Calculations on TaNbW2 (space group Pmmm) (+1.5% biaxial strain in the (001) plane) with r2SCAN yield a mean atomic volume of 17.0 Å³/atom.